Computed values

Within r2SCAN, Pb3Sn2Se3S2 (Cm, no. 8) is found to have a volume of 27.9 Å³ per atom.